PBEsol gives the (1 1 0) surface plane of SrCaAg (I4mm) (10.7 Å thin film) a work function of 2.73 eV.

r2SCAN predicts that ZnCdHg3STe4 (Cm) has a formation energy of -0.34 eV per atom.

LDA gives ScIrCoGa (F4̄3m) (remark: doubtful: it includes the strain energy of another functional's geometry) a formation energy of -0.67 eV per atom.

r2SCAN gives Sc8C2O (C2/m) a lattice constant a of 11.21 Å, a lattice constant b of 6.670 Å, a lattice constant c of 5.586 Å, a density of 3.338 g/cm³, a mean distance to the nearest neighbour of 2.231 Å and a β of the conventional cell of 107.9 °.

HSE12 predicts that a neutral Br-on-I antisite in Cu2HgBr3I (P1) (35-atom cell) has a computed widest gap near the Fermi level of 2.021 eV and a computed gap between filled and empty levels of 2.021 eV.

HSE06 gives NaAgPbSe2 (P2/c) a density of 5.872 g/cm³, a mean distance to the nearest neighbour of 2.659 Å, a lattice constant a of 7.277 Å, a lattice constant b of 5.001 Å, a lattice constant c of 7.848 Å and a β of the conventional cell of 100.8 °.

MACE-MPA-0+D3(BJ) (machine-learned potential) gives a neutral hydrogen-site vacancy in Rb₂MgFeH₆ (P3̄m1) (60-atom cell, μ_i = μ_i(pure element)) a formation energy of 1.36 eV.

optPBE-vdW predicts that a neutral carbon antisite on the nitrogen site (next to 6 Zr) in Zr₄NbCN₄ (R3̄m) (30-atom cell, μ_i = μ_i(pure element)) (remark: doubtful: it includes the strain energy of another functional's geometry) has a formation energy of 1.70 eV.

HISS gives the (1 0 1) surface plane of Sc₅Ru₄In (P4/mmm) (9.4 Å thin film) a computed band gap of 0.00 eV.

r2SCAN+SOC gives Cd substituting for Ag in Au3Ag2Bi3 (P63/mcm) (1 in 8) (remark: doubtful: it includes the strain energy of another functional's geometry) a substitution energy of -0.21 eV.

vdW-DF2 predicts that Fe substituting for Si (site 3 of 3) in 6H-SiC (P63mc) (1 in 24) (remark: doubtful: it includes the strain energy of another functional's geometry) has a substitution energy of 2.78 eV.

r2SCAN gives a hafnium-on-tantalum substitution (3-fold site) in Ta₃AlC₂ MAX phase (1 out of 24) a density of states within about 0.4 eV of the Fermi level of 0.223 states/eV per atom.

PET-OMat-S (machine-learned potential) gives a neutral strontium-site vacancy in Sr₂Ir₃Rh (R3̄m) (24-atom cell, μ_i = μ_i(pure element)) a formation energy of 2.94 eV.

HSE06 gives a platinum-on-nickel substitution (next to 6 Au and 6 Ni) in Ni₇Au₂ (P3̄1m) (1 out of 21) (remark: doubtful: it includes the strain energy of another functional's geometry) a substitution energy of 0.15 eV.

BLYP+D3 predicts that Zn₃HgGe₂Te₈ (C2) (remark: doubtful: it includes the strain energy of another functional's geometry) has an energy of mixing from Hg2GeTe4 and Zn2GeTe4 in the I-4 structure of 2.637 meV/atom.

LDA predicts that the (1 0 0) surface plane of MgSn₂Sb₂ (Cmc2₁) (9.5 Å thin film) has a computed band gap of 0.00 eV.